Computed values

[r²SCAN+rVV10] GeMnTe₂ (space group Pmn2₁, #31): formation energy = -0.3 eV per atom
[r²SCAN+U+rVV10] IOTi (space group Pmmn, #59): formation energy = -2.2 eV per atom